Task: estimate the PET-OMat-S (machine-learned potential) result for La3Zn2Ga (Cmmm).
Answer: lowest optical phonon at the zone centre (negative if imaginary) 23.11 cm⁻¹

Task: estimate the GGA-PBEsol result for tetragonal HgZn₄SSe₄ (I4̄m2).
Answer: elastic constant C13 54.13 GPa, elastic constant C33 86.82 GPa, elastic constant C44 34.98 GPa, Poisson's ratio (Hill average) 0.324, longitudinal speed of sound in a polycrystal 4.091 km/s and transverse speed of sound in a polycrystal 2.087 km/s

Q: What does GGA-PBEsol give for monoclinic Ba₄SrAu₂S₇O (Cm)?
A: The lowest optical phonon at the zone centre (negative if imaginary) is 35.61 cm⁻¹.

Q: What does GGA-PBEsol give for orthorhombic Sr₂MgP₂ (Cmc2₁)?
A: The static dielectric constant is 15.1.

Task: estimate the GGA-PBEsol result for trigonal Cd₃Hg₃Se₅Te (P3m1) (-0.5% equibiaxial strain in (101̄0)).
Answer: energy relative to the unstrained cell 0.246 meV/atom and mean in-plane stress, positive in tension -0.290 GPa

Task: estimate the HISS result for Heusler ScAu₂Al.
Answer: density of states within about 0.2 eV of the Fermi level 0.349 states/eV per atom and mean Fermi velocity 8.912 10⁵ m/s

Q: What does r²SCAN give for tetragonal KSrSb (P4/nmm) (same cell size and shape as KCaSb)?
A: The calculated smallest direct gap is 1.795 eV.

Task: estimate the rVV10 result for ZrTiSe2Te2 (P3m1) (-1% uniaxial strain along [11-20]).
Answer: density of states within about 0.2 eV of the Fermi level 0.364 states/eV per atom, energy relative to the unstrained cell 0.545 meV/atom and uniaxial stress, positive in tension -0.691 GPa

Q: What does GGA-PBEsol give for monoclinic Ca₃LaCd₄Si₄ (C2/m)?
A: The volume is 22.7 Å³/atom.

Task: estimate the GGA-PBEsol result for tetragonal Hf₄RhAg (P4/mmm).
Answer: volume 19.1 Å³/atom

Task: estimate the GGA-PBEsol result for hexagonal BaBi (P6̄m2).
Answer: shear modulus (Hill average) 13.51 GPa, Young's modulus (Hill average) 34.93 GPa, elastic constant C11 44.66 GPa, elastic constant C12 27.36 GPa, elastic constant C13 13.90 GPa and elastic constant C33 53.57 GPa

Task: estimate the vdW-DF2 result for ZnPbP2 (I-42d) (remark: without LO-TO splitting).
Answer: highest zone-center phonon 283 cm-1